Simulation summary

* Mg2HgZnSe3S [Cm], at 1.5 GPa: r2SCAN meta-GGA electron band mass 0.17 m_e
* Cd3Be5S4Se4 [P3m1], at 12 GPa: r2SCAN meta-GGA electron band mass 0.33 m_e